First-principles data

A neutral missing Sb atom (V<sub>Sb</sub>) in rhombohedral Na<sub>2</sub>AgSbCl<sub>6</sub> (space group R3) (40 atoms per supercell) was studied in DFT (r2SCAN), where its mean outward NN displacement Δr around the defect equals 0.142 Å and its maximum host-atom displacement equals 0.506 Å.

Within DFT-PBEsol, a neutral missing Hf atom (V<sub>Hf</sub>) in hexagonal HfN (space group P6<sub>3</sub>/mmc) (Hf-rich limit, 36-atom supercell) is found to have a formation enthalpy of 4.07 eV.

Within hybrid DFT (HSE06), the (100) surface plane of tetragonal Zr<sub>2</sub>PtGe<sub>2</sub> (space group P4/mbm) (6.5 Å thick layer) is found to have a calculated band-gap energy of 0.54 eV.

Within r²SCAN+SOC, the (100) surface of Y3GeC (space group Cmcm) (5.5 Å film) (remark: doubtful: the cells may differ in a second way, such as a distortion that only some of them made, so their differences needn't come from the stated change) is found to have a work function Φ of 2.66 eV.

The (010) surface of BaCu2Te2 (space group Pnma) (8.8 Å film) was studied in hybrid DFT (HSE06), where its electron affinity equals 2.38 eV.

TiIrO4 (space group I41md) was studied in r²SCAN+rVV10, where its N(E) within ~0.4 eV of E<sub>F</sub> equals 0.411 states/eV per atom.

Within r²SCAN+D3(BJ), monoclinic Nb<sub>2</sub>Pt<sub>3</sub>S<sub>2</sub>Se<sub>8</sub> (space group C2/m) is found to have a N(E) within ~0.4 eV of E<sub>F</sub> of 0.333 states/eV per atom.

As replacing S (As<sub>S</sub>) (site 1 of 2) in monoclinic Zn<sub>3</sub>S<sub>2</sub>Te (space group Cc) (1/12 substitution) was studied in DFT (r2SCAN) (remark: doubtful: the moment doesn't fit the electron count, so bands are partly filled on this k-mesh), where its total spin moment m<sub>s</sub> of the cell equals 0.889 μ_B and its maximum spin magnetic moment on a single atom equals 0.187 μ_B.

Within DFT (r2SCAN), the (001) surface of GeSi5 (space group P2/c) (12.3 Å film, hydrogen-capped) (remark: doubtful: the cells may differ in a second way, such as a distortion that only some of them made, so their differences needn't come from the stated change) is found to have an electron affinity of 3.79 eV.

Within DFT-PBEsol, trigonal Ru<sub>3</sub>IrCo<sub>3</sub> (space group P3m1) is found to have a N(E) within ~0.4 eV of E<sub>F</sub> of 1.070 states/eV per atom, a degree of spin polarisation around E<sub>F</sub> of -10.11 %, a shear modulus (VRH average) of 157.9 GPa, a Hill-averaged Young's modulus of 402.1 GPa, an elastic stiffness coefficient c<sub>11</sub> of 544.8 GPa and an elastic stiffness coefficient c<sub>12</sub> of 192.9 GPa.

Within DFT (r2SCAN), orthorhombic Pb<sub>4</sub>SnSe<sub>5</sub> (space group Immm) is found to have a calculated band-gap energy of 0.35 eV.

Within DFT (r2SCAN), a neutral missing Al atom (V<sub>Al</sub>) (3-fold site) in hexagonal LuAl<sub>3</sub>C<sub>3</sub> (space group P6<sub>3</sub>/mmc) (56 atoms per supercell) (remark: doubtful: the moment doesn't fit the electron count, so bands are partly filled on this k-mesh) is found to have a total spin moment m<sub>s</sub> of the cell of 1.99 μ_B and a maximum spin magnetic moment on a single atom of 0.401 μ_B.

A neutral Zr-on-Bi antisite defect (Zr<sub>Bi</sub>) in hexagonal Zr<sub>6</sub>GaBi<sub>2</sub> (space group P-62m) (27 atoms per supercell) was studied in DFT (r2SCAN), where its mean outward NN displacement Δr around the defect equals -0.018 Å and its maximum host-atom displacement equals 0.091 Å.

Within BEEF-vdW, Tl replacing Sn (Tl<sub>Sn</sub>) (3-fold site) in monoclinic Sn<sub>3</sub>O<sub>4</sub> (space group P2<sub>1</sub>/c) (1/12 substitution) (remark: doubtful: it includes the strain energy of another functional's geometry) is found to have a substitutional energy of 2.23 eV.

Te substituting for Cl (site 1 of 2) in CaHCl2 (space group P-1) (1 in 20) was studied in hybrid DFT (HSE06) (remark: doubtful: two programs disagree under PBEsol), where its maximum spin magnetic moment on a single atom equals 0.673 μ_B.

Within rSCAN, tetragonal InO (space group I4/mmm) is found to have a volume of 18.2 Å^3/atom.

Pb replacing Ga (Pb<sub>Ga</sub>) in orthorhombic K<sub>2</sub>LiGaAs<sub>2</sub> (space group Cmce) (1/4 substitution) was studied in PBEsol+D3 (remark: doubtful: it includes the strain energy of another functional's geometry), where its substitutional energy equals 1.55 eV.

Within hybrid DFT (HSE06), the (110) surface plane of tetragonal CsBr<sub>2</sub> (space group I4/mmm) (13.8 Å thick layer) is found to have a calculated minimum direct band gap of 3.206 eV.

Within PBEsol+DMFT, Ti substituting for Sc (8-fold site) in Sc3Zn2In (space group P4/mmm) (1 in 12) is found to have a largest screened d-shell local moment in the paramagnetic phase of 0.553 μ_B and a largest equal-time local magnetic moment of any d shell of 1.825 μ_B.

Within DFT (LDA), orthorhombic HfZrTi<sub>2</sub>As<sub>2</sub> (space group Cmcm) (remark: doubtful: it includes the strain energy of another functional's geometry) is found to have a ΔE<sub>mix</sub> vs. I4/mmm ZrTiAs and I4/mmm HfTiAs of 0.537 meV atom⁻¹.

The (001) surface plane of orthorhombic Mn<sub>6</sub>FeCo<sub>5</sub> (space group Immm) (11.9 Å thick layer) was studied in PBEsol+DMFT, where its largest screened d-shell local moment in the paramagnetic phase equals 3.590 μ_B and its largest equal-time local magnetic moment of any d shell equals 3.739 μ_B.

Within DFT (r2SCAN), P replacing Te (P<sub>Te</sub>) (site 2 of 2) in trigonal Ge<sub>6</sub>SSe<sub>3</sub>Te<sub>2</sub> (space group P3m1) (1/6 substitution) is found to have a unit cell dimension a of 3.921 Å, a unit cell dimension c of 21.98 Å, a mean dopant–neighbour distance over the 6 closest atoms of 2.806 Å and a relative variation of the volume per atom of -0.800 %.

Within r²SCAN+rVV10, Pb replacing Ge (Pb<sub>Ge</sub>) in spinel Mg<sub>2</sub>GeO<sub>4</sub> (1/8 substitution) is found to have a substitutional energy of 3.27 eV.

Within DFT (LDA), the (010) surface plane of monoclinic AlNbO<sub>4</sub> (space group C2/c) (10.1 Å thick layer) is found to have an electron affinity of 4.38 eV.